We ran r2SCAN+D3(BJ) on a sheet of Bi2Te2Se and found that its EA is 4.47 eV.

When a sheet of IrRuCl6 (uniaxially strained by +2% along a shortest lattice vector) is calculated with r2SCAN meta-GGA, the EA is 5.78 eV.

We ran HSE06 hybrid DFT on a sheet of vanadium diselenide (+1% equibiaxial in-plane strain) and found that its EA is 5.42 eV.

When a sheet of Al2SeS (+3% equibiaxial in-plane strain) is calculated with HSE06@PBE (remark: doubtful), the EA is 3.74 eV.

We ran GGA-PBEsol on a sheet of W2MoS4Se2 (remark: doubtful) and found that its EA is 4.11 eV.

When a sheet of Sn2Pb2S3Te is calculated with SCAN (remark: doubtful), the EA is 2.76 eV.

When a sheet of WSSe is calculated with HSE06 hybrid DFT (remark: doubtful), the EA is 3.78 eV.

We ran DFT-LDA on a sheet of W2Te3S (remark: doubtful) and found that its EA is 4.01 eV.